Simulation summary

HSE06 gives Ga5N4As (space group No. 160) a near-Fermi-level density of states (DOS, window half-width ≈ 0.4 eV) of 0.073 states/eV per atom.
SevenNet-0 (machine-learned potential) gives YMnNiGe2 (yttrium manganese nickel germanide) (space group No. 119) (remark: without LO-TO splitting) a highest-frequency Γ mode without LO–TO splitting of 239 cm⁻¹.
r²SCAN predicts that the (110) surface of TiFeIrGa intermetallic (space group No. 216) (4.2 Å slab) (remark: doubtful) has a magnetization M of 0.38 μB per atom.
PBEsol gives Cu substituting for Nb in AlB2-type NbB2 (space group P6/mmm) (1 in 8) a substitution energy E_sub of 3.21 eV.
r2SCAN+SOC gives BaMg2Au intermetallic (space group No. 63) (remark: doubtful: it includes the strain energy of another functional's geometry) a formation energy of -0.50 eV per atom.
evGW0@r2SCAN predicts that BeZnTeS (space group No. 8) has a theoretical band gap of 2.75 eV.
DD-r2SCANH predicts that Cd substituting for Zn (site 1 of 2) in Sn3ZnO4 (space group Amm2) (1 in 4) has a theoretical widest gap in the density of states around EF of 1.097 eV and a theoretical HOMO-LUMO gap of 1.097 eV.
PBEsol predicts that Hg substituting for Ga (site 4 of 5) in InGa5As3Sb3 (space group Cm) (5% Hg) has a theoretical HOMO-LUMO gap of 0.000 eV.
PBEsol gives Ag3Zn6GaB2O12 (space group No. 23) (remark: doubtful: the gap is so narrow that the bands may be inverted) a hole conductivity effective mass (directional harmonic mean) of 3.300 m_0.
r²SCAN predicts that the (010) surface of BaSrCrO4 (barium strontium chromium oxide) (space group No. 11) (14.4 Å slab) has a magnetization M of 0.29 μB per atom.
HISS predicts that an ordered Hg0.8Zn0.2Se0.4Te0.6(11-20) slab (space group No. 160) (8.9 Å slab) has a CBM depth below vacuum of 4.12 eV.
PBEsol+SOC gives KLi6IrO6 (potassium lithium iridium oxide) (space group No. 166) a near-Fermi-level density of states (DOS, window half-width ≈ 0.4 eV) of 0.314 states/eV per atom, a maximum local spin moment of 0.423 Bohr magnetons and a max. abs. orbital moment on a single atom of 0.160 Bohr magnetons.
MGGAC gives the (110) surface of BaGa2Al4 intermetallic (space group No. 65) (8.6 Å slab) (remark: doubtful) a near-Fermi-level density of states (DOS, window half-width ≈ 0.2 eV) of 0.304 states/eV per atom.
PBEsol gives Sc2AsSe (space group No. 166) a Debye temperature (elastic) of 407.2 K.
PET-OMAD-S (machine-learned potential) predicts that the Mg_Sb defect in BaCuSbSe3 (space group No. 2) (substituted fraction x = 1/6) has a substitution energy E_sub of -2.19 eV.
r2SCAN+rVV10 predicts that the (001) surface of Sn2Se3 (tin selenide) (space group No. 62) (7.1 Å slab) has a valence band maximum below the vacuum level of 5.70 eV.
r2SCAN+rVV10 gives a neutral Sb vacancy (site 2 of 2) in InAl3As2Sb2 (space group R3m) (32-atom cell) (remark: doubtful: a missing or small moment may come from starting with too little spin, or none) a theoretical HOMO-LUMO gap of 0.000 eV.
r²SCAN predicts that a neutral Ga vacancy (site 3 of 3) in HfFe6Ga6 (space group Immm) (26-atom cell) has a near-Fermi-level density of states (DOS, window half-width ≈ 0.4 eV) of 0.508 states/eV per atom, a spin polarization near the Fermi level of -5.80 %, a total spin moment ms of the cell of 27.28 Bohr magnetons and a maximum local spin moment of 2.613 Bohr magnetons.
vdW-DF-C09 predicts that ZrTi5BSb2 (space group No. 38) (remark: doubtful: it includes the strain energy of another functional's geometry) has an energy relative to the composition-weighted average of Ti6BSb2 and Zr6BSb2 in their P-62m forms of -9.150 meV atom⁻¹.
PBEsol predicts that Li substituting for Ga in Hf2TiGa2 (space group P4/mbm) (1 in 12) has a near-Fermi-level density of states (DOS, window half-width ≈ 0.4 eV) of 1.041 states/eV per atom, a spin polarization near the Fermi level of -1.37 %, a total spin moment ms of the cell of 7.186 Bohr magnetons and a maximum local spin moment of 0.758 Bohr magnetons.
HSE06 gives MnPt4Co2Ni2 intermetallic (space group No. 71) a theoretical band gap of 0.00 eV.
r2SCAN+D3(BJ) gives the (100) surface of Ba2Mg6In intermetallic (space group No. 12) (5.3 Å slab) a specific surface energy of 0.61 J/m^2.
PBEsol+D3(BJ) gives the Cd_Cu defect in 3R beta-CuCNS (space group No. 160) (6.25% Cd substitution) a total spin moment ms of the cell of 1 Bohr magnetons and a maximum local spin moment of 0.437 Bohr magnetons.
HSE06 gives the (110) surface of ThSi2-type YSi2 (space group I41/amd) (11.1 Å film) a near-Fermi-level density of states (DOS, window half-width ≈ 0.2 eV) of 0.379 states/eV per atom.
HSE06 predicts that a neutral Pt vacancy in Mo6PtGa (space group Pm-3) (32-atom cell) has a near-Fermi-level density of states (DOS, window half-width ≈ 0.4 eV) of 0.559 states/eV per atom.
HISS predicts that Ti2Te (titanium telluride) (space group No. 139) has a near-Fermi-level density of states (DOS, window half-width ≈ 0.2 eV) of 0.494 states/eV per atom and an average band velocity magnitude at EF of 5.487 10⁵ m/s.
rev-vdW-DF2 gives Pt3Cu2In intermetallic (space group No. 65) a near-Fermi-level density of states (DOS, window half-width ≈ 0.4 eV) of 0.411 states/eV per atom.
HISS predicts that a Be2Zn3SSe4(010) slab (space group No. 8) (3.8 Å slab) has a theoretical Eg^dir of 4.424 eV.
r²SCAN predicts that Y3ScAl4 intermetallic (space group No. 123) has a theoretical band gap of 0.00 eV.
HSE06 gives the In_Sr defect in Sr3ScRhO6 (strontium scandium rhodium oxide) (space group No. 167) (substituted fraction x = 1/12) a theoretical widest gap in the density of states around EF of 1.608 eV, a theoretical HOMO-LUMO gap of 1.026 eV, a total spin moment ms of the cell of 1 Bohr magnetons and a maximum local spin moment of 0.231 Bohr magnetons.
LDA predicts that the (001) surface of NbW6Mo5 (space group Immm) (13.4 Å film) (remark: doubtful: it includes the strain energy of another functional's geometry) has a specific surface energy of 3.60 J/m^2.
r2SCAN+D3(BJ)-ATM predicts that Zr substituting for Sr (next to 10 Ag and 8 Zn) in Sr2Ag5Zn5 (space group Pmmm) (1 in 4) has a near-Fermi-level density of states (DOS, window half-width ≈ 0.4 eV) of 0.457 states/eV per atom.